Calculated properties

| Formula | System | Functional | Result |
|---|---|---|---|
| gas-phase HF activation by Ru(C6H6) through oxidative addition to yield RuH(C6H6)F | - | ωB97X-D3(BJ) | distance in the product between the formerly bonded F and H atoms 2.48 angstrom; Mayer bond index for the cleaved F-H bond in the product 0.00; product Ru-F bond length (bond formed by the reaction) 1.92 angstrom; Mayer bond index for the Ru-F bond formed in the product 0.66; product Ru-H bond length (bond formed by the reaction) 1.60 angstrom; Mayer bond index for the Ru-H bond formed in the product 0.93 |
| the transition state of the gas-phase oxidative addition Rh(Me-amd)(CO) + HF → RhH(Me-amd)F(CO) | singlet path; Me-amd: N,N'-dimethylacetamidinate | ωB97X-D3(BJ) | F-H distance (breaking bond) 1.38 angstrom; Mayer bond order (MBO) of the F–H bond being broken 0.32; distance between the Rh and F atoms of the bond being made 2.07 angstrom; MBO of the forming Rh–F bond 0.40; distance between the Rh and H atoms of the bond being made 1.55 angstrom; MBO of the forming Rh–H bond 0.70 |